Calculated properties

| formula | space group | case | functional | heat of solution of Cu [eV] | heat of solution of Cu at saturation [eV] | change of volume by one atom of Cu [Å³] | excess of the heat at saturation over that from the element [eV] |
|---|---|---|---|---|---|---|---|
| ZrTa2C2 | R-3m | dilute Cu solute | r²SCAN | 3.05 | 3.13 | 9.6 | 0.08 |
| hexagonal Ta₂VRe₃ | No. 194 | dilute limit of Cu doping | r²SCAN | -0.20 | -0.20 | -2.7 | 0.00 |
| orthorhombic Nb₂MoCN₂ | No. 38 | dilute limit of Cu doping | PBEsol | 2.32 | 2.32 | -2.0 | 0.00 |
| tetragonal Zr₂Ta₂C₃N | No. 139 | dilute limit of Cu doping | r²SCAN | 2.58 | 2.58 | 1.5 | 0.00 |
| ScZr2N3 | P63mc | dilute Cu solute | r²SCAN | 1.62 | 1.62 | -2.0 | 0.00 |
| hexagonal ReRuB₃ | No. 186 | dilute limit of Cu doping | r²SCAN | 2.50 | 2.50 | -0.5 | 0.00 |
| Zr5C4N | R-3m | dilute Cu solute | r²SCAN | 1.65 | 1.73 | 10.4 | 0.07 |
| monoclinic Hf₄NbC₄N | No. 8 | dilute limit of Cu doping | PBEsol | 3.26 | 3.26 | 8.6 | 0.00 |
| trigonal Hf₂Ta₄C₅ | No. 151 | dilute limit of Cu doping | r²SCAN | 3.67 | 3.67 | -3.2 | 0.00 |
| tetragonal Al₃Si₇C₈N₂ | No. 115 | dilute limit of Cu doping | r²SCAN | 0.84 | 1.00 | 6.5 | 0.16 |
| monoclinic MnCoB₈ | No. 10 | dilute limit of Cu doping | r²SCAN | 1.71 | 1.71 | 1.9 | 0.00 |
| monoclinic HfZr₂C₃ | No. 12 | dilute limit of Cu doping | r²SCAN | 1.92 | 1.95 | 10.1 | 0.03 |
| tetragonal Hf₅Ru₆Ga₂ | No. 139 | dilute limit of Cu doping | r²SCAN | 0.70 | 0.72 | -2.1 | 0.02 |
| monoclinic Ti₄N₃ | No. 12 | dilute limit of Cu doping | r²SCAN | 2.78 | 2.81 | 0.1 | 0.02 |
| hexagonal Hf₂Zr₂TiC₃N₂ | No. 187 | dilute limit of Cu doping | r²SCAN | 1.63 | 1.63 | -1.3 | 0.00 |
| RuOs3 | P63/mmc | dilute Cu solute | r²SCAN | 1.21 | 1.21 | -1.4 | 0.00 |
| Hf2TaOs4In | P4/mmm | dilute Cu solute | LDA | 0.83 | 0.97 | -0.8 | 0.14 |
| tetragonal Ta₄CrSi₃ | No. 140 | dilute limit of Cu doping | r²SCAN | 0.72 | 0.86 | 0.0 | 0.14 |
| MgTi2CN2 | P-3m1 | dilute Cu solute | r²SCAN | 2.75 | 2.86 | 9.5 | 0.11 |
| tetragonal Fe₂Co | No. 139 | dilute limit of Cu doping | r²SCAN | 0.67 | 0.67 | 1.1 | 0.00 |
| monoclinic Hf₂Zr₂NbC₄N | No. 12 | dilute limit of Cu doping | r²SCAN | 3.06 | 3.06 | -1.1 | 0.00 |
| hexagonal V₂CN | No. 194 | dilute limit of Cu doping | r²SCAN | 2.75 | 2.75 | 1.0 | 0.00 |
| MoC | P42mc | dilute Cu solute | r²SCAN | 3.92 | 3.92 | -1.5 | 0.00 |
| tetragonal Hf₇V₉Si₈ | No. 99 | dilute limit of Cu doping | r²SCAN | 1.17 | 1.17 | -0.5 | 0.00 |
| monoclinic Ti₃N₂ | No. 12 | dilute limit of Cu doping | r²SCAN | 2.72 | 2.74 | 0.3 | 0.02 |
| orthorhombic FeCoB | No. 46 | dilute limit of Cu doping | r²SCAN | 0.62 | 0.62 | 1.1 | 0.00 |
| cubic TiW₂ | No. 227 | dilute limit of Cu doping | r²SCAN | 1.04 | 1.39 | -4.9 | 0.35 |
| orthorhombic Mo₃B | No. 63 | dilute limit of Cu doping | r²SCAN | 0.88 | 0.88 | -3.8 | 0.00 |
| monoclinic Sc₁₁Ti₁₃N₂₂ | No. 12 | dilute limit of Cu doping | r²SCAN | 3.46 | 3.46 | 1.3 | 0.00 |
| hexagonal TiMoC₂ | No. 194 | dilute limit of Cu doping | r²SCAN | 3.61 | 3.61 | 8.7 | 0.00 |
| cubic Sc₂Ti₆N₇ | No. 225 | dilute limit of Cu doping | r²SCAN | 2.80 | 2.80 | 0.7 | 0.00 |
| cubic Co₂FeAl | No. 225 | dilute limit of Cu doping | r²SCAN | 0.04 | 0.10 | 5.0 | 0.06 |